compound; space group; theory; ΔHf [eV atom⁻¹]
Th2N2Se; P-3m1; PBEsol; -2.02